Calculated properties

Compound & Space group & System & Method & Remark & Result & experiment \\
\hline
Ir$_{2}$Co$_{2}$NiAl$_{5}$ & - & (110)-cut slab, approximately 8 Å in thickness, {101}-oriented with respect to the parent tetragonal axes & vdW-DF3-opt2 & - & D(E) averaged from about 0.2 eV below to about 0.2 eV above E$_{F}$ 0.599 states/eV per atom & - \\
(001)-oriented rock-salt chromium nitride surface & Fm$\bar{3}$m & film thickness 6.1 Å & HSE12 & not the ground state & total magnetic moment per atom 1.49 μB per atom & - \\
LaPdAuGe2 & P4/nmm & (100) surface, 4.4 Å film & vdW-DF-cx & - & D(E) averaged from about 0.2 eV below to about 0.2 eV above E$_{F}$ 0.730 states/eV per atom & - \\
Zr3Nb2MoN6 & P3m1 & Ti substituting for Nb (site 2 of 2), 1 in 8 & r²SCAN+SOC & - & D(E) averaged from about 0.4 eV below to about 0.4 eV above E$_{F}$ 0.395 states/eV per atom & - \\
Zr$_{2}$TiSe$_{3}$Te$_{3}$ & P3m1 & As$_{\mathrm{Se}}$ center (site 3 of 3), substitution level 1/12 & LDA & - & D(E) averaged from about 0.4 eV below to about 0.4 eV above E$_{F}$ 0.321 states/eV per atom & - \\
(110)-oriented InBN$_{2}$ surface & I$\bar{4}$2d & film thickness 9.5 Å & HSE06 & - & theoretical direct gap E$_{g}$,dir 2.339 eV & - \\
SnGeSe2 & P21/m & sheet, 2 layers & r2SCAN & - & CBM depth below vacuum 3.51 eV & - \\
Co4PtNi15 & P4/mmm & Pd substituting for Co (site 2 of 2), 12.5% Pd & r2SCAN & - & D(E) averaged from about 0.4 eV below to about 0.4 eV above E$_{F}$ 1.052 states/eV per atom; spin polarization ratio near the Fermi energy -73.06 %; net magnetic moment of the simulation cell (spin only) 36.98 μB; highest spin magnetic moment among all atomic sites 2.070 μB & - \\
KNaTeBr6 & P312 & neutral Br interstitial, 27-atom cell & LDA & - & net magnetic moment of the simulation cell (spin only) 1 μB; highest spin magnetic moment among all atomic sites 0.342 μB & - \\
(10$\bar{1}$1)-oriented Pt$_{3}$Ag$_{2}$ surface & R$\bar{3}$m & film thickness 9.6 Å & r2SCAN & - & specific surface energy 1.64 J m⁻² & - \\
MgHfSb & Fmmm & - & HSE06 & - & cell volume per atom 23.0 Å3/atom & - \\
Si$_{2}$CGe & Cm & - & LAK & - & D(E) averaged from about 0.4 eV below to about 0.4 eV above E$_{F}$ 0.056 states/eV per atom & - \\
CuAgIn$_{2}$Sb$_{2}$S$_{8}$ & Imm2 & - & PET-OMat-S (machine-learned potential) & - & formation energy -0.31 eV atom⁻¹ & - \\
CoNi$_{3}$Cu$_{2}$ & P3m1 & - & r2SCAN & - & lattice constant a 2.474 Å; unit-cell parameter c 12.24 Å; crystal density 9.263 g/cm³; nearest-neighbor distance averaged over all atoms 2.466 Å; minimum interatomic distance 2.460 Å & - \\
stannite Cu2ZnGeS4 & I-42m & - & BEEF-vdW & doubtful & theoretical widest band gap in the vicinity of the Fermi level 0.371 eV & band gap 2.25 eV (stannite, 300 K, direct) \\
Tl$_{2}$Cu$_{2}$SnSe$_{4}$ & Fmm2 & - & SevenNet-0 (machine-learned potential) & - & formation energy -0.32 eV atom⁻¹ & - \\
Sn$_{2}$Ge$_{5}$ & Cm & P$_{\mathrm{Ge}}$ center (site 3 of 10), substitution level 1/30 & PBEsol & doubtful & substitution energy E$_{sub}$ 0.12 eV & - \\
Y$_{3}$Sb$_{2}$Se & P$\bar{3}$m1 & - & PET-OMAD-S (machine-learned potential) & - & elastic constant C$_{44}$ 56.52 GPa; Voigt-Reuss-Hill Poisson ratio ν$_{VRH}$ 0.276; longitudinal wave velocity of the polycrystalline aggregate 4.303 km/s; shear sound speed (polycrystalline) 2.394 km/s; elastic Debye temperature θ$_{D}$ 265.8 K & - \\
Sc$_{3}$PdO & Cmcm & N$_{\mathrm{O}}$ center, substitution level 1/6 & PBEsol & - & D(E) averaged from about 0.4 eV below to about 0.4 eV above E$_{F}$ 0.807 states/eV per atom & - \\
Si$_{8}$C$_{7}$Ge & Amm2 & B$_{\mathrm{C}}$ center (site 1 of 4), substitution level 1/14 & r2SCAN & - & substitution energy E$_{sub}$ 1.24 eV & - \\
AgGa$_{2}$Se$_{4}$ & P$\bar{4}$2m & Cu$_{\mathrm{Ag}}$ center, substitution level 1/4 & r²SCAN+SOC & - & D(E) averaged from about 0.4 eV below to about 0.4 eV above E$_{F}$ 0.430 states/eV per atom & - \\
Ti$_{2}$MnTe$_{6}$ & C2/m & - & LDA & doubtful: it includes the strain energy of another functional's geometry & formation energy -0.52 eV atom⁻¹ & - \\
(100)-oriented MgTl$_{2}$SiSe$_{4}$ surface & I$\bar{4}$2m & film thickness 4.0 Å & HSE06 & - & ionization energy 6.17 eV & - \\
CaRh$_{2}$Al$_{2}$ & P4/nmm & neutral V$_{\mathrm{Rh}}$ center (5-fold site), 30-atom host supercell, chemical potentials taken from the elemental phases & SevenNet-0 (machine-learned potential) & - & defect formation enthalpy ΔH$_{f}$ 1.57 eV & - \\